DFT results

When a (11$\bar{2}$0)-oriented V$_{2}$AlN surface in P6$_{3}$/mmc, #194 (7.1 Å film) is calculated with PBEsol, the surface energy is 2.62 J/m2.
When a neutral O vacancy (next to 1 Nb and 1 Ta) in K4Ta3NbO12 in Im-3m (40-atom cell) is calculated with r²SCAN (remark: doubtful: the moment doesn't fit the electron count, so bands are partly filled on this k-mesh), the net spin moment of the cell is 1.32 μB and the largest spin moment on one atom is 0.161 μB.
We ran LDA on the Ni$_\text{Ir}$ defect in Ru$_{2}$IrCo in P$\bar{6}$m2, #187 (25% Ni) (remark: doubtful: the run may have ended in a false, metastable or unconverged electronic or spin state) and found that its density of states within about 0.4 eV of the Fermi level is 1.237 states/eV per atom, its net spin moment of the cell is 0.004 μB and its largest spin moment on one atom is 0.003 μB.
We ran CAM-B3LYP on Ga$_{3}$Al$_{4}$P$_{7}$ in Imm2, #44 and found that its calculated widest gap near the Fermi level is 4.944 eV and its calculated gap between filled and empty levels is 4.944 eV.
When Li$_{4}$Be$_{2}$SnGe in P$\bar{4}$m2, #115 is calculated with PBEsol, the volume is 13.3 Å³/atom.
When the Sn$_\text{Ge}$ defect (site 3 of 3) in Sr$_{2}$Pt$_{3}$ZnGe$_{4}$ in C222, #21 (1 in 12) is calculated with optB88-vdW (remark: doubtful: it includes the strain energy of another functional's geometry), the substitution energy is 0.03 eV.
When Cd substituting for Mg in SrMgIn2Al in I-4m2 (1 in 5) is calculated with r²SCAN, the lattice constant a is 4.603 Å, the lattice constant c is 12.39 Å, the mean distance from the doped site to its 4 nearest neighbours is 2.856 Å and the change in volume per atom is -0.039 %.
When a neutral Y vacancy in Mg3Y3PdCuAl in P3 (27-atom cell) is calculated with r2SCAN+SOC, the density of states within about 0.4 eV of the Fermi level is 0.686 states/eV per atom.
When the (11-20) surface of GaAlAs2 in P-3m1 (11.2 Å film) is calculated with r²SCAN, the work function is 5.62 eV.
We ran r²SCAN on a (1 0 0)-oriented ordered Ga$_{0.2}$Al$_{0.8}$As surface in I$\bar{4}$m2, #119 (6.0 Å film) and found that its ionization energy is 5.57 eV.
When the O$_\text{N}$ defect in Ba$_{2}$IrGaN in P4/mmm, #123 (12.5% O) is calculated with TM (remark: doubtful: the cells may differ in a second way, such as a distortion that only some of them made, so their differences needn't come from the stated change), the density of states within about 0.4 eV of the Fermi level is 0.571 states/eV per atom.
When TaTe$_{5}$ in Cmcm, #63 is calculated with r2SCAN+D3(BJ), the lattice constant a is 3.784 Å, the lattice constant b is 14.25 Å and the lattice constant c is 13.94 Å.
When La$_{3}$PtTe$_{2}$ in I4/mmm, #139 is calculated with rev-vdW-DF2, the density of states within about 0.2 eV of the Fermi level is 0.896 states/eV per atom.
We ran r2SCAN+SOC on a (1 1 0)-oriented TiWN surface in I4$_{1}$md, #109 (4.5 Å film) and found that its work function is 3.73 eV.
When the Ga$_\text{Al}$ defect (site 2 of 3) in Pt$_{2}$NiAl$_{3}$ in R3m, #160 (16.7% Ga) is calculated with vdW-DF-cx, the density of states within about 0.4 eV of the Fermi level is 0.497 states/eV per atom.
We ran HSE06 on Ba4SrAu5 in P4/mmm and found that its density of states within about 0.2 eV of the Fermi level is 0.659 states/eV per atom.
When the (110) surface of Pb5SnS6 in P2/m (7.2 Å film) is calculated with LDA, the ionization energy is 5.18 eV.
We ran PBEsol on L12 NbCo$_{3}$ and found that its volume is 11.5 Å³/atom.
When Ag$_{6}$BiAsO$_{8}$ in R3, #146 is calculated with optB88-vdW (remark: doubtful: it relaxed to a cell whose proportions differ from the given one's by over 8%), the volume is 15.1 Å³/atom.
We ran HSE06+D3 on a 2D form of H$_{3}$OBr in R3m, #160 (1 layer) and found that its calculated smallest direct gap is 6.750 eV.
When a (0 1 0)-oriented Cd$_{4}$HgSe$_{2}$Te$_{3}$ surface in R3m, #160 (4.5 Å film) is calculated with HSEsol, the calculated smallest direct gap is 2.522 eV.
When a neutral H interstitial in Sb3O4Cl in P2/c (32-atom cell, from the pure elements) is calculated with HSE06 (remark: doubtful: it includes the strain energy of another functional's geometry), the defect formation energy is 1.63 eV.
When the Al$_\text{Y}^{0}$ defect (next to 2 Al and 5 Ga) in ordered YGa$_{0.75}$Al$_{0.25}$ in Pmm2, #25 (32-atom cell, from the pure elements) is calculated with PET-MAD-S 1.6 (machine-learned potential), the defect formation energy is 1.69 eV.
We ran vdW-DF3-opt2 on the Zr$_\text{In}$ defect (6-fold site) in brownmillerite-type Sr$_{2}$In$_{2}$O$_{5}$ (1 in 8) and found that its calculated widest gap near the Fermi level is 1.696 eV and its calculated gap between filled and empty levels is 0.000 eV.